DFT results

| crystal | space group | functional | result |
|---|---|---|---|
| monoclinic rubidium titanium oxide Rb$_2$Ti$_6$O$_{13}$ | No. 12 | r2SCAN meta-GGA | Ti–O nearest-neighbor distance 1.76 angstrom; Rb–O nearest-neighbor distance 2.76 angstrom |
| orthorhombic NaCN$_2$H | No. 57 | r2SCAN meta-GGA | N–H nearest-neighbor distance 1.02 angstrom; C–N nearest-neighbor distance 1.19 angstrom; Na–N nearest-neighbor distance 2.48 angstrom |
| trigonal lanthanum yttrium copper oxide LaYCu$_2$O$_4$ | No. 164 | r2SCAN meta-GGA | Cu–O nearest-neighbor distance 1.80 angstrom; Y–O nearest-neighbor distance 2.33 angstrom; La–O nearest-neighbor distance 2.40 angstrom |
| Gd3InO6 | Cmc21 | r2SCAN meta-GGA | In–O nearest-neighbor distance 2.02 angstrom; Gd–O nearest-neighbor distance 2.26 angstrom |